Simulation summary

bare (110)-oriented tungsten surface, C atom (bonded to 3 H and C) of intact adsorbed Pt(MeCp)Me3, coverage 0.88 per nm² by RPBE ΔSCF on r²SCAN+rVV10 geometries (remark: not checked against measurements; partly dissociated, with a bond stretched by over 18%; at best metastable, as a reacted form is lower) -> core-level C 1s binding-energy shift (relative to C bonded to 3 H and C in gaseous Pt(MeCp)Me3, after adding the adsorbate-free surface's work function) -1.22 eV
a-InGaZnO (In:Ga:Zn = 3:2:1), Zn atom (bonded to 4 O; 3.43 Å from the defect) at interstitial H (charge +1; as a hydroxyl; nearest metals In at 2.5 Å, In at 2.5 Å, In at 2.6 Å, In at 3.1 Å and Ga at 3.3 Å) by r²SCAN (remark: such values missed their lab check; a learned potential made the glass) -> ⁶⁷Zn NMR quadrupolar coupling parameter C_Q 18.7 MHz, asymmetry η_Q of the quadrupole coupling tensor 0.18
reaction Al(dmap)(CH3)2* → Al(CH3)2* + dmap* on Al/Ni-terminated NiAl(110) precovered with 2.4 dmap per nm², 1.64 nm² cell, dmap: 1-dimethylamino-2-propoxide by RPBE//rev-vdW-DF2 (remark: the layer has a lower arrangement that the search missed; the layer rearranges into a higher form than its reference, and a lower one may exist; the reactant is unbound in this method, so this means little) -> forward barrier E_a,fwd, referenced to the adsorbed reactant 2.92 eV
Al(001)/BaTiO3(001)/SrRuO3(001) capacitor, listed top to bottom, with SrO-ended SrRuO3 and tetragonal P4mm BaTiO3, in short circuit, 17 cation planes thick, ending in TiO2, cubic perovskite SrRuO3 and fcc Al strained to fit the film, abrupt single-domain model, polarized away from the top interface, reached by spontaneous reversal from the opposite polarity by spin-polarized r²SCAN+rVV10 on geometries relaxed without spin (remark: the same calculation in HSE06 missed its lab check; an electrode reconstructed; carriers spilled into the film in r2SCAN+rVV10, so barriers and fields reflect a pinned band edge, not the interface) -> electron Schottky barrier height with polarization pointing away from the interface -0.29 eV, electron barrier Φ_e at the interface with positive bound polarization charge 0.04 eV, hole Schottky barrier height with polarization pointing away from the interface 2.52 eV, hole barrier Φ_h at the interface with positive bound polarization charge 2.19 eV
hexagonal NbSi2 (niobium silicide) (space group P6_222), solute Ir atoms, rich limits set by the pure elements or spontaneous vacancies, ignoring other compounds by optB86b-vdW on r²SCAN geometries (remark: the same calculation in r2SCAN missed its lab check) -> equilibrium activation energy for diffusion by the Si vacancy mechanism, relative to its most stable site (Nb-rich limit) 2.01 eV, Q (V_Si mechanism, equilibrium, Si-rich, from the most stable site) 4.49 eV
bare θ-TaN(0001), ending in Ta, ordered monolayer of the carboxylic acid C19H38O2 (R-COOH → RCOO* + ½ H2, R = octadecyl), 4.48 molecules per nm², 1 per cell by r²SCAN+rVV10 on rev-vdW-DF2 geometries (remark: this kind of calculation missed its lab check; such changes were mostly too negative; a carboxylate has bent over, and binds through its carbon too) -> work function change upon coating -2.54 eV
4H-SiC, B_Si-Cl_C complex, 4H polytype, charge -1, spin 1/2, on the hexagonal site of C and the quasi-cubic site of Si, about C1 symmetry, nucleus: C with 4 Si at 1.83 to 1.89 Å, 1.83 Å from the atom with the most spin by r²SCAN on HSE06 geometries (remark: in a test radical the isotropic part was over 25% off the all-electron value) -> isotropic ¹³C hyperfine coupling constant 36.7 MHz, b(¹³C) (where A∥ = a + 2b) 2.02 MHz
α-cristobalite SiO2(101) with 4.9 single silanols per nm², reaction In-O-H* + Sn(NMe2)4 → In-O-Sn(NMe2)3* + HNMe2 (next cycle's ligand exchange; following O-H* + InMe3 → O-InMe2* + CH4 and then O-InMe2* + H2O → O-InMe(OH)* + CH4 and then O-InMe(OH)* + H2O → O-In(OH)2* + CH4; the grafted In is bonded to one O and one OH of the surface), 1.63 nm² cell by r²SCAN+rVV10 (remark: the starting surface has a lower form) -> highest occupied level of the slab relative to the vacuum level before the reaction -7.62 eV, slab LUMO energy relative to vacuum before the reaction step -2.60 eV, change in outward electric dipole moment per cell on forming the activated complex from the unreacted surface 0.49 e Å
intermediate in the aqueous cleavage of the Ga-O bond of Ga(OH)2(H2O)-OIn(OH)2(H2O) (a cluster model of an oxide of In, Ga, Zn or Sn, such as IGZO or ITO) by HF with H3O⁺, 3 further explicit waters, etchant at 1 mol/L, its parts already together, a path on which the metal first binds the new group; at this point: with the bond whole and a new group other than water on the metal by ωB97M-V/SMD//B3LYP-D4 -> Ga(central)–O(leaving) Wiberg index 0.53, IAO net charge q(Ga) of the central atom 1.44 e, partial charge on the leaving oxygen from intrinsic atomic orbital analysis -0.85 e, Wiberg bond index of the newly formed Ga–F bond 0.59
Si-N bond scission by aqueous HCl in Si(NH2)3-N(SiH3)2 (a model cluster for Si3N4), 3 further explicit waters, etchant at 1 mol/L, its parts already together, direct path with no adduct by ωB97M-V/C-PCM//B3LYP-D4 (remark: this method missed its lab check; another of the molecules may react from a side branch more easily; ωB97M-V's Si-N barriers are far below those from measured etch rates) -> largest free energy barrier at 25 °C measured from the reactants or any preceding minimum 93.6 kJ mol⁻¹, log10 of the pseudo-first-order Eyring rate constant per bond in s⁻¹ at 25 °C and 1 mol/L preassociated etchant -3.6
the gas-phase dissociative ionization e⁻ + Ru(vtms)(CO)3 → Ru(CO)3⁺ + SiMe3(vinyl) + 2 e⁻, vtms: vinyltrimethylsilane by ωB97M-V//ωB97X-D3(BJ) (remark: not checked against measurements; far from the other functionals) -> thermodynamic energy threshold E_thr at 0 K 8.89 eV
perovskite CaTiO3 with 6 Ba for Ca and 6 Zr for Ti in 8 formula units, one quasi-random cell, stress-free, space group P1 by r²SCAN+rVV10 (remark: not checked against measurements) -> effective number of nearest neighbors around Ba 10.7, max. Ba displacement from ideal site 0.16 angstrom, average Zr–ligand bond length 2.094 angstrom, shortest Zr–X bond (X = any bonded atom) 2.029 angstrom, effective number of nearest neighbors around Zr 5.9, max. Zr displacement from ideal site 0.09 angstrom
In-Ga-O in the amorphous phase (In:Ga at. ratio 1:2), O atom (bonded to 2 In and 2 Ga at 1.84 to 2.38 Å), defect-free, quenched sample 8 by HSE06 on r²SCAN geometries (remark: such values missed their lab check; a learned potential made the glass) -> oxygen-17 quadrupolar coupling C_Q 3.66 MHz
the reaction Ru(CH2CHCH2)2(cod)* → Ru(cyclo[CCH2CH2CHCHCH2CH2CH])(CH2CHCH2)2* + H* on Ru(0001) precovered with 10.1 H per nm², 1.59 nm² cell, cod: 1,5-cyclooctadiene by harmonic transition-state theory on optB88-vdW//rev-vdW-DF2 (remark: the same calculation in rev-vdW-DF2 missed its lab check on clean surfaces' barriers; the search may have missed a lower arrangement of the layer; may be too fast, as any rise to the separated fragments isn't counted) -> log10 of the forward rate constant in s⁻¹ at 200 °C 0.4, log10 of the forward rate constant in s⁻¹ at 300 °C 2.5, log10 of the forward rate constant in s⁻¹ at 400 °C 4.0
gas-phase reaction between WF6 and SiHCl yielding the insertion product W(SiHClF)F5 by transition-state theory with Eckart tunneling on r²SCAN-D4//ωB97X-D3(BJ) (remark: the same calculation in ωB97M-V missed its lab check on rates; may be far slower at low pressure) -> log10 of the bimolecular rate constant in cm³/(molecule·s) at 100 °C (high-pressure limit) -15.5, log10 of the bimolecular rate constant in cm³/(molecule·s) at 200 °C (high-pressure limit) -15.1, log10 of the bimolecular rate constant in cm³/(molecule·s) at 300 °C (high-pressure limit) -14.8, log10 of the bimolecular rate constant in cm³/(molecule·s) at 400 °C (high-pressure limit) -14.6
solid Re(C12H21N2)O3 (C12H21N2 has SMILES Cc1c(C(C)(C)C)n[n-]c1C(C)(C)C), molecular crystal, space group P21/c, 4 formula units per primitive cell by r²SCAN+rVV10//rev-vdW-DF2 (remark: the same calculation in rev-vdW-DF2 missed its lab check on differences between like compounds) -> vibrationless sublimation energy Δ_subE at 0 K 136.9 kJ mol⁻¹, sublimation enthalpy at 298 K, estimated as the static lattice energy magnitude minus 2RT 131.9 kJ mol⁻¹
hydroxylated (001) face of monoclinic-phase HfO2 with bridge-bonded OH at an areal density of 7.6 nm⁻², band of the bend of OH bonded to two Hf and Mo (the higher in wavenumber of 2 such; one mode per cell) at the reacting site before the step O-H* + O-MoO2Cl* → (O)2MoO2* + HCl (earlier: MoO2Cl2 binds at O-H and loses Cl as HCl), 1.1 nm² cell by PBEsol (remark: such values missed their lab check in r2SCAN+rVV10) -> harmonic wavenumber 764 1/cm
single Al adatom at a triangular-microfacet step edge (B step) on the (111) face of Ir by transition-state theory on PBEsol with r²SCAN+rVV10's prefactor (remark: the same calculation in r2SCAN+rVV10 missed its lab check on barriers; the prefactor is assumed, and may be tenfold off) -> Γ_ex per path for step descent at 25 °C 0.84 s⁻¹, Γ_ex per path for step descent at 100 °C 310 s⁻¹, Γ_ex per path for step descent at 250 °C 250000 s⁻¹, Γ_ex per path for step descent at 400 °C 1.1e+07 s⁻¹
Co(tmeda)Cl2 + NH2 → Co(CH3N(CH2)CH2CH2N(CH3)CH3)Cl2 + NH3 in the gas phase, tmeda: tetramethylethylenediamine by PW6B95-D3(BJ)//ωB97X-D3(BJ) (remark: the same calculation in ωB97M-V missed its lab check on transition metals' reaction enthalpies; spin-contaminated) -> H(products) − H(reactants) at 298 K -95.3 kJ mol⁻¹
otherwise H-covered Si(001)-2×1, band of the umbrella of GeH3 bonded to Si (one mode per cell) at the reacting site after the step Ge2H6(g) → GeH3* + GeH3* (at the two atoms of one dimer (bare Si and bare Sn)), 2.4 nm² cell by rev-vdW-DF2 (remark: not checked against measurements; the product may have lower forms) -> IR intensity per cell with the field normal to the surface 110 km/mol
wurtzite GaN (space group P6_3mc), Li_Ga-F_i complex, net spin 1 μB at charge 0 and 0 μB at charge -1 by HSE06 (remark: the same atoms are lower as another defect) -> configuration-coordinate difference ΔQ between the q = 0 and q = -1 equilibrium geometries 2.04 amu^½ Å, maximum displacement of any atom between the q = 0 and q = -1 geometries 0.22 angstrom
Mo(110) with no preadsorbed species, band of the Si-H stretch of SiH bonded to three Mo (one mode per cell) at the reacting site after the step SiH3(NiPr2) → SiH3* + NiPr2*, 1.1 nm² cell by rev-vdW-DF2 (remark: the product may have lower forms) -> average length of the bonds undergoing the stretching vibration 1.501 angstrom
Ta2AlC (space group P63/mmc), V migration by the vacancy mechanism, on Al's site, paired with a vacancy of Al by RPBE on r²SCAN geometries (remark: not checked against measurements) -> solute–vacancy binding energy (positive = attractive) -0.07 eV
adsorbed Si2H6 → adsorbed SiH3SiH2 + adsorbed H on Co/Si-terminated CoSi(100) bearing 0.6 iPr-dad ligands per nm², 1.56 nm² cell, iPr-dad: 1,4-diisopropyl-1,4-diazabutadiene by r²SCAN+rVV10//rev-vdW-DF2 (remark: the same calculation in rev-vdW-DF2 missed its lab check on clean surfaces' barriers; it may split as it lands; the slab's lower magnetic state isn't used) -> forward barrier E_a,fwd, referenced to the adsorbed reactant 0.25 eV